Computed values

| Crystal | Space group | Functional | Remark | ΔH_f [eV/atom] |
|---|---|---|---|---|
| Ba₄N₂S₂Sr | C2/m | r2SCAN+SOC | - | -1.34 |
| As₄NbS₄Ta₃ | Pm | LDA | doubtful: it includes the strain energy of another functional's geometry | -0.69 |
| Au₄SnZn₃ | Im3̄m | r2SCAN | - | -0.05 |
| Hg₄Se₅Sn | I4̄ | MACE-MPA-0 (machine-learned potential) | - | -0.20 |
| Br₂Cl₄K₂Mo | I4/mmm | PBEsol | - | -1.38 |
| NbTa₄W | Amm2 | PET-OMAD-S (machine-learned potential) | - | -0.02 |
| VMoC2 | R3m | SevenNet-0 (machine-learned potential) | - | -0.26 |
| Be₄CsP₃ | P4/mmm | LDA | - | -0.41 |